{"compound": "4H-SiC", "space_group": "P63mc", "system": "Ge on Si's site next to O on C's site, 4H polytype, charge 0, C1 symmetry, atom: the defect's O, with 2 Si as neighbours", "method": "DFT-r2SCAN", "bond angle Si-O-Si [degrees]": 141}
{"compound": "aqueous conversion of [Ca(H3SiO4)(H2O)6]⁺ (pentagonal bipyramidal, singlet, ligand bound by 1 O, protonated at O ×3) to [Ca(H3SiO4)(H2O)7]⁺ (square antiprismatic, singlet, ligand bound by 1 O, protonated at O ×3)", "system": "balanced by liquid water; ligand, in any protonation state: silicate", "method": "PBE0-D3(BJ)/SMD//B3LYP-D4 with no outer waters", "remark": "not checked against measurements", "standard Gibbs energy change at 25 °C [kJ/mol]": 8.3}
{"compound": "Si", "space_group": "Fd-3m", "system": "Se on Si's site at the coherent twin boundary on (111), charge 0", "method": "r2SCAN (VASP)", "remark": "not checked against measurements", "segregation energy (on the site nearest the fault plane, negative if bound) [eV]": 0.026, "segregation energy (on the lowest site near the fault, negative if bound) [eV]": -0.141}
{"compound": "a single Ru adatom on W(110) with Ir in a quarter of its top layer", "method": "r2SCAN+rVV10", "remark": "the added element's arrangement is assumed", "distance to the nearest W atom (at its lowest site) [Å]": 2.36, "height above the clean surface's outermost atom (at its lowest site) [Å]": 1.78, "Bader charge (at its lowest site) [e]": -0.45, "magnitude of its Hirshfeld spin moment (at its lowest site) [μB]": 0.00}